With RPBE, we obtain for InAl2Ga3N6 (P31m, trigonal) an enthalpy of mixing ΔH_mix from the P3m1 end members GaAlN2 and GaInN2 of -19.74 meV/atom.